First-principles data

* (10-10) Nb2CoNi3 surface [P63/mmc, no. 194], slab thickness = 12.3 Å: PBEsol magnetic moment 0.1 μ_B/atom
* (110) NbVMn2 surface [P4/mmm, no. 123], slab thickness = 8.3 Å: r2SCAN (remark: doubtful) magnetic moment 0.5 μ_B/atom
* TiMnO4 [P2/c]: LDA (remark: not the ground state) magnetic moment 0.5 μ_B/atom
* MnIr3 [Pm-3m], (111) surface, 6.5 Å film: vdW-DF-cx magnetic moment 0.7 μ_B/atom
* (100) ZrCoPt2 surface [I4/mmm, no. 139], slab thickness = 7.8 Å: PBEsol magnetic moment 0.3 μ_B/atom
* Hf3TiCrN4 [Cm]: HSE03 magnetic moment 0.2 μ_B/atom
* Fe2O3 (iron sesquioxide), film with its surfaces parallel to the (100) planes, thickness ≈ 10 Å, Al substituted for the outermost Fe: HSE06 magnetic moment 0.3 μ_B/atom
* Cu5CoPt2Ni6 [Cm]: r2SCAN magnetic moment 0.4 μ_B/atom
* HoH2O2Cl [P21/m, no. 11]: PBEsol magnetic moment 0.7 μ_B/atom
* Co3Ge2 [R-3m], (10-11) surface, 4.2 Å film: r2SCAN magnetic moment 0.9 μ_B/atom
* (11-20) Co3Cu4 surface [R3m, no. 160], slab thickness = 5.0 Å: r2SCAN magnetic moment 0.8 μ_B/atom
* Fe5CoNi4, film with its surfaces parallel to the (110) planes, film thickness ca. 8 Å, Miller indices {310} in the underlying tetragonal lattice, Pd substitution at the outermost Fe positions: r2SCAN magnetic moment 1.7 μ_B/atom
* BaMnAs2O8 [C2/m, no. 12]: OFR2 (remark: not the ground state) magnetic moment 0.2 μ_B/atom
* Co4Pd2Ni [R3m], (11-20) surface, 3.9 Å film: PBEsol magnetic moment 1.3 μ_B/atom
* Y5Rh2O12 [C2/m, no. 12]: optPBE-vdW magnetic moment 0.2 μ_B/atom
* VOF2 (vanadyl difluoride) [Imm2, no. 44], freestanding sheet, 1-layer-thick film: r2SCAN+D3(BJ) magnetic moment 0.2 μ_B/atom
* Ca2V3O8 [C2/m, no. 12]: HSE06 magnetic moment 0.2 μ_B/atom
* (100) FeRhNi2 surface [I4/mmm, no. 139], slab thickness = 7.1 Å: HSE12s magnetic moment 1.6 μ_B/atom
* (10-10) Hf2Mn3Ge surface [P63/mmc, no. 194], slab thickness = 12.8 Å: SOGGA magnetic moment 0.4 μ_B/atom
* zinc-blende MnSe [F-43m]: PBEsol magnetic moment 2.4 μ_B/atom
* (10-11) Ir2Ni3 surface [R-3m, no. 166], slab thickness = 6.8 Å: LDA magnetic moment 0.3 μ_B/atom
* hexagonal FeGe [P6/mmm], (10-11) surface, 7.7 Å film: PBEsol magnetic moment 0.7 μ_B/atom
* (100) Fe5Pt5Pd2 surface [C2/m, no. 12], slab thickness = 12.1 Å: MS1 magnetic moment 1.5 μ_B/atom
* (110) RuCoCu2 surface [P4/mmm, no. 123], slab thickness = 5.3 Å: HSE06 magnetic moment 0.9 μ_B/atom
* L12 CrCo3 [Pm-3m]: BLYP magnetic moment 0.0 μ_B/atom
* TaCo2Ni, film with its surfaces parallel to the (100) planes, thickness ≈ 9 Å, Ru substituted for the outermost Co: HISS magnetic moment 0.7 μ_B/atom
* Np2Ni2In [P4/mbm, no. 127]: PBEsol+SOC (remark: not the ground state) magnetic moment 1.2 μ_B/atom
* (001) wolframite-type iron(II) tungstate surface, slab thickness = 9.8 Å: HSE06 magnetic moment 0.7 μ_B/atom
* Mg4MnSTe4 [I-4, no. 82]: r2SCAN magnetic moment 0.5 μ_B/atom
* Cs2KMoBrCl5 [I4mm]: LDA magnetic moment 0.3 μ_B/atom
* ZrMnGe [I4/mmm, no. 139]: r2SCAN magnetic moment 1.2 μ_B/atom
* Zn2Cr3O8 [C2/m], (100) surface, 9.5 Å film: HSE06 magnetic moment 0.5 μ_B/atom